Calculated properties

monoclinic Ga5NSb4 (Cm) was studied in GGA-PBEsol, where its computed E_g equals 0.0 eV.

Within HSE, tetragonal InAl2P2As (I-4m2) (uniaxial [110] strain of -3.6%, laterally clamped) is found to have a computed E_g of 1.9 eV.

cubic Na4Ca4AsP3 (P-43m) was studied in evGW0@r2SCAN, where its computed E_g equals 2.9 eV.

Within HSE, Fe3Zn (R-3m) is found to have a computed E_g of 0.0 eV.

Within HISS, orthorhombic VRu (Cmmm) is found to have a computed E_g of 0.0 eV. Measurements on VRu (CsCl type, Pm-3m) find a band gap of 0 eV (a metal, no gap).

tetragonal In2Al2PAs3 (P-4m2) (in the unit cell of In2Al2PSb3) was studied in PBEsol0 (remark: doubtful: the run may have ended in a false, metastable or unconverged electronic or spin state), where its computed E_g equals 0.0 eV.

Within GGA-PBEsol, monoclinic Zn2HgGe3As6 (C2) is found to have a computed E_g of 0.0 eV.

8H-SiC (P63mc) (+3% uniaxial strain along [1-100], other dimensions held) was studied in r2SCAN+D3(BJ)-ATM, where its computed E_g equals 2.0 eV. As measured, unstrained SiC (8H, P63mc) has a band gap of 2.86 eV (indirect, exciton gap).

Y2GaP (C2/m) was studied in HSE, where its computed E_g equals 0.0 eV.

Within GW (G0W0@HSE06), monoclinic InGaSTe2 (Cc) ((001) biaxial strain, ε_∥ = -1.5%, ε_⊥ = 0) is found to have a computed E_g of 2.5 eV.

SnVSe2Te2 (P3m1) was studied in rVV10, where its computed E_g equals 0.0 eV.

rhombohedral Ga5P2As2Sb (R3m) was studied in GW (G0W0@HSE06), where its computed E_g equals 0.9 eV.

CdHgTe2 (Pmm2) was studied in HISS, where its computed E_g equals 1.0 eV.

trigonal HgSbP (P3m1) was studied in HSE06+D3(BJ), where its computed E_g equals 0.0 eV.

Within BEEF-vdW, tetragonal SrCaSb (I4/mmm) is found to have a computed E_g of 0.2 eV.

La2AgCd3 (P-6m2) was studied in GGA-PBEsol, where its computed E_g equals 0.0 eV.